[PBEsol] rhombohedral BiCsSTe in R3m: lowest optical phonon at the zone centre (negative if imaginary) = 43.79 cm⁻¹
[PET-OMat-S (machine-learned potential)] cubic AgMg2Ni in Fm-3m: lowest optical phonon at the zone centre (negative if imaginary) = 101.5 cm⁻¹
[PBEsol] Sc2Au3Ag in P4mm: lowest optical phonon at the zone centre (negative if imaginary) = 70.24 cm⁻¹
[r2SCAN] TaRu3Co2Al4 in Amm2: lowest optical phonon at the zone centre (negative if imaginary) = 95.81 cm⁻¹
[SevenNet-0 (machine-learned potential)] hexagonal Ge2Ni3Pd3Si in P-62m (remark: doubtful: it relaxed to a cell whose proportions differ from the given one's by over 8%): lowest optical phonon at the zone centre (negative if imaginary) = 89.53 cm⁻¹
[PET-OMat-S (machine-learned potential)] monoclinic Bi2Br2MgMnS4 in C2/m (remark: not the ground state): lowest optical phonon at the zone centre (negative if imaginary) = 33.83 cm⁻¹
[PBEsol] TaNbP2 in Pc: lowest optical phonon at the zone centre (negative if imaginary) = 137.2 cm⁻¹
[PBEsol] monoclinic C4RuSr3 in C2/m: lowest optical phonon at the zone centre (negative if imaginary) = 78.18 cm⁻¹
[PET-MAD-S 1.6 (machine-learned potential)] Mg3Ir2Cu in Cmmm: lowest optical phonon at the zone centre (negative if imaginary) = 59.58 cm⁻¹
[PBEsol] Pd8GaTe2 in P-1 (remark: doubtful: it relaxed to a cell whose proportions differ from the given one's by over 8%): lowest optical phonon at the zone centre (negative if imaginary) = 31.18 cm⁻¹
[WC] tetragonal AgIn4 in I4/mmm: lowest optical phonon at the zone centre (negative if imaginary) = 15.93 cm⁻¹
[PBEsol] tetragonal CuNiZr4 in P4/mcc: lowest optical phonon at the zone centre (negative if imaginary) = 83.57 cm⁻¹
[PBEsol] tetragonal Fe2Ni2PdPt in P4/mmm: lowest optical phonon at the zone centre (negative if imaginary) = 77.45 cm⁻¹
[PBEsol] Y3ScIr4 in P4/mmm: lowest optical phonon at the zone centre (negative if imaginary) = 53.83 cm⁻¹
[EAM (force field)] tetragonal CoNi4Pt4 in I4/mmm: lowest optical phonon at the zone centre (negative if imaginary) = 81.35 cm⁻¹
[PET-OMat-S (machine-learned potential)] Cr3Co in Cmcm: lowest optical phonon at the zone centre (negative if imaginary) = 126.1 cm⁻¹
[SevenNet-l3i5 (machine-learned potential)] tetragonal AgCu9 in P4/m: lowest optical phonon at the zone centre (negative if imaginary) = 100.6 cm⁻¹
[SevenNet-0 (machine-learned potential)] orthorhombic NbO8TiW2 in Cmmm (remark: doubtful: it relaxed to a cell whose proportions differ from the given one's by over 8%): lowest optical phonon at the zone centre (negative if imaginary) = -106.7 cm⁻¹
[r2SCAN] tetragonal CoMn2Ni in I-4m2 (remark: doubtful: it relaxed to a cell whose proportions differ from the given one's by over 8%): lowest optical phonon at the zone centre (negative if imaginary) = 152.9 cm⁻¹
[PBEsol] orthorhombic AuHfIn in Cmcm: lowest optical phonon at the zone centre (negative if imaginary) = 44.16 cm⁻¹
[PET-OMAD-S (machine-learned potential)] orthorhombic HfTe4Ti in Imma: lowest optical phonon at the zone centre (negative if imaginary) = 54.51 cm⁻¹
[PBEsol] monoclinic La3NSeTe in P2_1/m: lowest optical phonon at the zone centre (negative if imaginary) = 37.81 cm⁻¹
[PBEsol] orthorhombic AgAu2CuSn2 in Cmme: lowest optical phonon at the zone centre (negative if imaginary) = 24.69 cm⁻¹
[MACE-MPA-0 (machine-learned potential)] orthorhombic CaLa2Ni2 in Cmmm: lowest optical phonon at the zone centre (negative if imaginary) = 48.96 cm⁻¹
[PBEsol] In4GaP2As3 in C2: lowest optical phonon at the zone centre (negative if imaginary) = 63.10 cm⁻¹
[PBEsol] rhombohedral F6MnNi in R-3: lowest optical phonon at the zone centre (negative if imaginary) = 127.5 cm⁻¹
[PBEsol] hexagonal C2GaTa4Zn in P-6m2: lowest optical phonon at the zone centre (negative if imaginary) = 57.31 cm⁻¹
[EAM (force field)] tetragonal FeNi2 in I4_1/amd: lowest optical phonon at the zone centre (negative if imaginary) = 142.1 cm⁻¹
[MACE-MPA-0 (machine-learned potential)] tetragonal Ru3W in I4/mmm: lowest optical phonon at the zone centre (negative if imaginary) = 103.4 cm⁻¹
[PBEsol] MnCr2TaO8 in Cmmm (remark: not the ground state): lowest optical phonon at the zone centre (negative if imaginary) = 96.18 cm⁻¹
[MACE-MPA-0 (machine-learned potential)] tetragonal NiTi2Zn5 in I4/mmm: lowest optical phonon at the zone centre (negative if imaginary) = 101.2 cm⁻¹
[PET-OMat-S (machine-learned potential)] rhombohedral Al2In3N2P3 in R3m: lowest optical phonon at the zone centre (negative if imaginary) = 30.93 cm⁻¹